At the r²SCAN with HSE06 band edges level, substitutional Ta on the Ga site in AlAs8Ga7 (F-43m) (alloy with ordered site occupancy, 4a crystallographic site with 4 adjacent arsenic atoms, 2.46 Å away on average) shows a zero-phonon transition energy for electron capture by the q = +1 defect of 0.88 eV, a lattice relaxation energy for electron capture by the +1 charge state of 0.09 eV and an emission linewidth at 300 K for electron capture by the +1 charge state of 0.16 eV. According to r²SCAN with HSE06 band edges, substitutional Br on the N site in BN (F-43m) (remark: an unsure finite-size correction) has a zero-phonon transition energy for hole capture by the q = +1 defect of 4.55 eV, a Franck–Condon shift for hole capture at charge +1 of 1.23 eV, a mean phonon energy Eph for capture of a hole by the +1 charge state of 106 meV, a lower limit on the Huang–Rhys factor for hole capture by a center of charge +1 of 11.6, a classical barrier for nonradiative hole capture in charge state +1 of 2.24 eV and a free-to-bound emission linewidth at 300 K (hole capture in charge state +1) of 0.87 eV. According to r²SCAN+rVV10 with HSE06 band edges, substitutional P on the Sb site in orthorhombic S3Sb2 (4c Wyckoff site, 6 S neighbors, mean distance 2.84 Å) has a zero-phonon transition energy for electron capture by the q = +2 defect of 1.14 eV, a lattice relaxation energy for electron capture by the +2 charge state of 0.63 eV, an average phonon energy ⟨ħω⟩ for electron trapping at a defect of charge +2 of 19 meV, a HR factor S, lower limit (e⁻ capture, charge state +2) of 33.9, a classical energy barrier to non-radiative electron capture by the defect in charge state +2 of 0.10 eV and an emission linewidth at 300 K for electron capture by the +2 charge state of 0.43 eV. According to HSE, substitutional Rh on the Ge site in cristobalite-like GeSe2 (I-42d) has a zero-phonon transition energy for electron capture by the q = 0 defect of 1.46 eV, a lattice relaxation energy for electron capture by the 0 charge state of 0.32 eV, an average phonon energy ⟨ħω⟩ for electron trapping at a defect of charge 0 of 19 meV, a HR factor S, lower limit (e⁻ capture, charge state 0) of 16.6, a classical energy barrier to non-radiative electron capture by the defect in charge state 0 of 1.01 eV and an emission maximum assuming radiative electron capture by a center of charge 0 of 1.14 eV. At the DD-RSH-CAM level, substitutional Ge on the Se site in MgSe2Zn (P-4m2) (ordered phase of the alloy) shows a zero-phonon transition energy for electron capture by the q = +1 defect of 2.25 eV, a lattice relaxation energy for electron capture by the +1 charge state of 0.64 eV, an average phonon energy ⟨ħω⟩ for electron trapping at a defect of charge +1 of 22 meV, a HR factor S, lower limit (e⁻ capture, charge state +1) of 29.0, a classical energy barrier to non-radiative electron capture by the defect in charge state +1 of 1.02 eV and an emission maximum assuming radiative electron capture by a center of charge +1 of 1.61 eV. According to r²SCAN+rVV10 with HSE06 band edges, substitutional Au on the Al site in Al4AsSb3 (P-43m) (ordered phase of the alloy) has a zero-phonon transition energy for electron capture by the q = 0 defect of 0.88 eV, a lattice relaxation energy for electron capture by the 0 charge state of 0.12 eV, an average phonon energy ⟨ħω⟩ for electron trapping at a defect of charge 0 of 29 meV, a HR factor S, lower limit (e⁻ capture, charge state 0) of 4.3, a classical energy barrier to non-radiative electron capture by the defect in charge state 0 of 1.15 eV and an emission linewidth at 300 K for electron capture by the 0 charge state of 0.20 eV. At the HSE level, substitutional Mn on the Te site in α-O2Te (remark: this method missed its lab check on levels) shows a zero-phonon transition energy for electron capture by the q = -1 defect of 2.22 eV, a lattice relaxation energy for electron capture by the -1 charge state of 1.59 eV, an average phonon energy ⟨ħω⟩ for electron trapping at a defect of charge -1 of 68 meV, a HR factor S, lower limit (e⁻ capture, charge state -1) of 23.4 and a classical energy barrier to non-radiative electron capture by the defect in charge state -1 of 0.06 eV. According to DD-RSH-CAM, substitutional Hf on the In site in Al3InP4 (P-43m) (ordered phase of the alloy) (remark: this method missed its lab check on levels) has a zero-phonon transition energy for hole capture by the q = 0 defect of 2.08 eV, a Franck–Condon shift for hole capture at charge 0 of 0.13 eV, a vertical emission energy for radiative hole capture by the 0 state of 1.95 eV and a free-to-bound emission linewidth at 300 K (hole capture in charge state 0) of 0.19 eV. According to HSE, Nb on As's site in monoclinic As2Se3 (P21/c) (on the 4e site with 3 Se neighbours at a mean 2.43 Å) has a zero-phonon transition energy for electron capture by the q = +1 defect of 1.16 eV, a lattice relaxation energy for electron capture by the +1 charge state of 0.30 eV, an average phonon energy ⟨ħω⟩ for electron trapping at a defect of charge +1 of 19 meV, a classical energy barrier to non-radiative electron capture by the defect in charge state +1 of 0.63 eV, an emission maximum assuming radiative electron capture by a center of charge +1 of 0.86 eV and an emission linewidth at 300 K for electron capture by the +1 charge state of 0.30 eV. At the HSE level, substitutional Ba on the Al site in luzonite-type AlAs4Ga3 (ordered phase of the alloy) (remark: not checked against measurements) shows a zero-phonon transition energy for electron capture by the q = 0 defect of 1.00 eV, a lattice relaxation energy for electron capture by the 0 charge state of 0.35 eV, an average phonon energy ⟨ħω⟩ for electron trapping at a defect of charge 0 of 13 meV, a HR factor S, lower limit (e⁻ capture, charge state 0) of 25.9, a classical energy barrier to non-radiative electron capture by the defect in charge state 0 of 0.31 eV and an emission maximum assuming radiative electron capture by a center of charge 0 of 0.65 eV. At the r²SCAN with HSE06 band edges level, substitutional Pt on the Zr site in O6Pb2TiZr (R3m) (remark: may be too deep) shows a zero-phonon transition energy for hole capture by the q = -4 defect of 1.97 eV, a Franck–Condon shift for hole capture at charge -4 of 0.80 eV, a mean phonon energy Eph for capture of a hole by the -4 charge state of 31 meV, a classical barrier for nonradiative hole capture in charge state -4 of 0.43 eV and a free-to-bound emission linewidth at 300 K (hole capture in charge state -4) of 0.51 eV. At the DD-RSH-CAM level, interstitial P in rhombohedral BaO3Ti (R3m) (remark: a lower state may be missing; this method missed its lab check on levels) shows a zero-phonon transition energy for hole capture by the q = +2 defect of 4.04 eV, a Franck–Condon shift for hole capture at charge +2 of 1.23 eV, a mean phonon energy Eph for capture of a hole by the +2 charge state of 89 meV, a lower limit on the Huang–Rhys factor for hole capture by a center of charge +2 of 13.8, a classical barrier for nonradiative hole capture in charge state +2 of 1.62 eV and a vertical emission energy for radiative hole capture by the +2 state of 2.81 eV. According to DD-RSH-CAM, substitutional Cd on the Hf site in zircon-type HfO4Si (remark: a charge may not be stable) has a zero-phonon transition energy for electron capture by the q = -1 defect of 6.73 eV, a lattice relaxation energy for electron capture by the -1 charge state of 1.46 eV, an average phonon energy ⟨ħω⟩ for electron trapping at a defect of charge -1 of 76 meV, a HR factor S, lower limit (e⁻ capture, charge state -1) of 19.3, a classical energy barrier to non-radiative electron capture by the defect in charge state -1 of 4.74 eV and an emission maximum assuming radiative electron capture by a center of charge -1 of 5.27 eV. According to HSE, substitutional Pt on the Ga site in AlGaSb2 (P-4m2) (ordered phase of the alloy) (remark: a lower state may be missing) has a zero-phonon transition energy for electron capture by the q = 0 defect of 0.62 eV, a lattice relaxation energy for electron capture by the 0 charge state of 0.12 eV, an average phonon energy ⟨ħω⟩ for electron trapping at a defect of charge 0 of 20 meV, a HR factor S, lower limit (e⁻ capture, charge state 0) of 5.9, a classical energy barrier to non-radiative electron capture by the defect in charge state 0 of 0.53 eV and an emission maximum assuming radiative electron capture by a center of charge 0 of 0.50 eV. At the r²SCAN with HSE06 band edges + a polaron self-interaction correction level, substitutional K on the Al site in Al7GaN8 (Cm) (alloy with ordered site occupancy, 2a crystallographic site with 4 adjacent nitrogen atoms, 1.90 Å away on average) (remark: a lower state may be missing) shows a zero-phonon transition energy for electron capture by the q = -1 defect of 2.62 eV, a lattice relaxation energy for electron capture by the -1 charge state of 0.73 eV, an average phonon energy ⟨ħω⟩ for electron trapping at a defect of charge -1 of 71 meV, a HR factor S, lower limit (e⁻ capture, charge state -1) of 10.3, a classical energy barrier to non-radiative electron capture by the defect in charge state -1 of 1.21 eV and an emission linewidth at 300 K for electron capture by the -1 charge state of 0.57 eV. At the HSE level, interstitial Pt in O4SiZr (I4_1/amd) (remark: a lower state may be missing; a charge may not be stable; this method missed its lab check on levels) shows a zero-phonon transition energy for electron capture by the q = +1 defect of 3.44 eV, a lattice relaxation energy for electron capture by the +1 charge state of 1.60 eV, an average phonon energy ⟨ħω⟩ for electron trapping at a defect of charge +1 of 62 meV, a HR factor S, lower limit (e⁻ capture, charge state +1) of 25.6, a classical energy barrier to non-radiative electron capture by the defect in charge state +1 of 0.53 eV and an emission maximum assuming radiative electron capture by a center of charge +1 of 1.84 eV. According to DD-RSH-CAM, interstitial N in C-type O3Sc2 (remark: a lower state may be missing; this method missed its lab check on levels) has a zero-phonon transition energy for hole capture by the q = -1 defect of 3.88 eV, a Franck–Condon shift for hole capture at charge -1 of 1.45 eV, a mean phonon energy Eph for capture of a hole by the -1 charge state of 92 meV, a lower limit on the Huang–Rhys factor for hole capture by a center of charge -1 of 15.7, a classical barrier for nonradiative hole capture in charge state -1 of 1.02 eV and a vertical emission energy for radiative hole capture by the -1 state of 2.43 eV. At the DD-RSH-CAM level, interstitial B in t-Te (remark: an unsure finite-size correction; a lower state may be missing; a charge may not be stable; this method missed its lab check on levels) shows a zero-phonon transition energy for electron capture by the q = +1 defect of 0.22 eV and a classical energy barrier to non-radiative electron capture by the defect in charge state +1 of 0.04 eV. At the r²SCAN with HSE06 band edges level, substitutional Mo on the Al site in AlGa3P4 (P-43m) (ordered phase of the alloy) shows a zero-phonon transition energy for electron capture by the q = +1 defect of 1.19 eV, a lattice relaxation energy for electron capture by the +1 charge state of 0.11 eV and an emission linewidth at 300 K for electron capture by the +1 charge state of 0.18 eV. At the DD-RSH-CAM level, substitutional Sc on the Mg site in MgSe4Zn3 (P-43m) (ordered phase of the alloy) (remark: this method missed its lab check on levels) shows a zero-phonon transition energy for hole capture by the q = 0 defect of 3.13 eV, a Franck–Condon shift for hole capture at charge 0 of 0.32 eV, a mean phonon energy Eph for capture of a hole by the 0 charge state of 25 meV, a lower limit on the Huang–Rhys factor for hole capture by a center of charge 0 of 12.5, a classical barrier for nonradiative hole capture in charge state 0 of 6.27 eV and a vertical emission energy for radiative hole capture by the 0 state of 2.81 eV. According to DD-RSH-CAM, substitutional Rh on the Cd site in wurtzite CdS has a zero-phonon transition energy for electron capture by the q = +1 defect of 2.42 eV, a lattice relaxation energy for electron capture by the +1 charge state of 0.54 eV, an average phonon energy ⟨ħω⟩ for electron trapping at a defect of charge +1 of 35 meV, a HR factor S, lower limit (e⁻ capture, charge state +1) of 15.7, a classical energy barrier to non-radiative electron capture by the defect in charge state +1 of 1.62 eV and an emission maximum assuming radiative electron capture by a center of charge +1 of 1.88 eV. At the DD-RSH-CAM level, Sr on Al's site in AlSb (F-43m) (remark: this method missed its lab check on levels) shows a zero-phonon transition energy for electron capture by the q = 0 defect of 1.18 eV, a lattice relaxation energy for electron capture by the 0 charge state of 0.40 eV, an average phonon energy ⟨ħω⟩ for electron trapping at a defect of charge 0 of 17 meV, a classical energy barrier to non-radiative electron capture by the defect in charge state 0 of 0.38 eV, an emission maximum assuming radiative electron capture by a center of charge 0 of 0.78 eV and an emission linewidth at 300 K for electron capture by the 0 charge state of 0.35 eV. At the HSE level, Pt on In's site in wurtzite InN (P63mc) (remark: an unsure finite-size correction; a charge may not be stable; a lower state may be missing; this method missed its lab check on levels) shows a zero-phonon transition energy for electron capture by the q = +3 defect of 0.47 eV, a lattice relaxation energy for electron capture by the +3 charge state of 0.40 eV, an average phonon energy ⟨ħω⟩ for electron trapping at a defect of charge +3 of 61 meV, a HR factor S, lower limit (e⁻ capture, charge state +3) of 6.6 and a classical energy barrier to non-radiative electron capture by the defect in charge state +3 of 0.00 eV. According to r²SCAN with HSE06 band edges, substitutional Nb on the Mg site in normal spinel Al2MgO4 has a zero-phonon transition energy for hole capture by the q = +1 defect of 3.89 eV, a Franck–Condon shift for hole capture at charge +1 of 1.25 eV, a mean phonon energy Eph for capture of a hole by the +1 charge state of 88 meV, a lower limit on the Huang–Rhys factor for hole capture by a center of charge +1 of 14.2, a classical barrier for nonradiative hole capture in charge state +1 of 1.40 eV and a free-to-bound emission linewidth at 300 K (hole capture in charge state +1) of 0.81 eV.